Compound	Symmetry	Method	Remark	Formation enthalpy [eV/atom]
HfTiN2	P4/mmm	DFT (r2SCAN)	-	-1.89
Zn3GeO4	Cm	DFT-PBEsol	doubtful: it includes the strain energy of another functional's geometry	-1.12
ZnSiN2	P-6m2	PET-MAD-S 1.6 (machine-learned potential)	doubtful: it includes the strain energy of another functional's geometry	0.33
trigonal PtCuAl2	P-3m1, #164	DFT-PBEsol	-	-0.46